Task: estimate the r2SCAN+rVV10 result for the etch step (*Si)SiF3 + F2(g) → *SiF + SiF4(g) (F2 breaking the last Si-Si back bond; once the site has reacted with 2 F2) on (111) surface of silicon with one F atop every top-layer Si atom (1.15 nm² cell) (remark: this method missed its lab check on barriers; a higher saddle may lie on the way; a lower path may exist; an adsorbed atom starts beneath the surface; other bonds change too; the etchant has already bound at the start; the saddle covers only part of the step; the saddle may be that of another motion).
Answer: reverse barrier (from the adsorbed products) 7.31 eV

Task: estimate the rev-vdW-DF2//r2SCAN+rVV10 result for the etch step (*Ge)2(*GeH)Ge(OH) + HCl(g) → (*Ge)2(*GeH)GeCl + H2O(g) (HCl replacing OH) on Ge(100)-(2×1) surface with one OH and one H per dimer (all OH on the same side of the dimer row) (at the Ge that starts bonded to O at 1.80, Ge at 2.44, Ge at 2.45 and Ge at 2.52 Å, whose 1.80 Å bond breaks, 1.28 nm² cell) (remark: r2SCAN+rVV10 missed its lab check on barriers; a higher saddle may lie on the way; the saddle covers only a later part of the step; the saddle covers only part of the step).
Answer: reverse barrier (from the adsorbed products) 0.54 eV